First-principles data

formula, symmetry, theory, result
PdAu3Tl2Sb2, Pm, GGA-PBEsol, ρ_calc 12.48 g/cc; electronic density of states at the Fermi level N(E_F) 0.37 per eV per atom
KCo₂P₂, I4/mmm, r²SCAN, net magnetic moment μ 0.00 μB per atom
KPdH4, Cmcm, r2SCAN+rVV10, net magnetic moment μ 0.00 μB per atom
ordered W₀.₅Mo₀.₅O₃, R3, HSE, theoretical lowest direct bandgap 3.74 eV
LaVTcB₆, Imm2, "PBEsol, at 300 K with vibrations", mean atomic volume at room temperature from the PBEsol functional with lattice vibrations 10.10 Å³ per atom
LaHoZn₂, Fm3̄m, "PBEsol, Reuss's bound at 300 K", Reuss lower bound on the bulk modulus at room temperature from GGA-PBEsol 57 GPa
Hf4ZnP, I422, r²SCAN, ΔE_f -0.67 eV per atom
Cs₂AgClF₈, Immm, DD-r2SCANH with spin-orbit coupling, DD-r2SCANH minimum direct gap minus fundamental gap 0.01 eV
LiBCl₄, I4̄, GGA-PBEsol, position of the strongest Raman peak above 50 cm⁻¹ 399 cm-1; absolute Raman efficiency of the dominant line at wavenumbers greater than 50 cm⁻¹ 60.4 10⁻⁹ per cm and steradian; total Raman scattering efficiency above 50 cm⁻¹ (excluding LO modes) 167.8 10⁻⁹ per cm and steradian; area of the most intense Raman band as a percentage of the total spectral area 36 %; maximum zone-center phonon frequency without the nonanalytic correction 672 cm-1
KLa4Ti3NbO15, P-3, r²SCAN, bulk elastic modulus 164 GPa
TiO(SO₄), C2/c, r2SCAN+D4, net magnetic moment μ 0.00 μB per atom
CsHfF₅, Pnma, r²SCAN, ΔE_f -3.82 eV per atom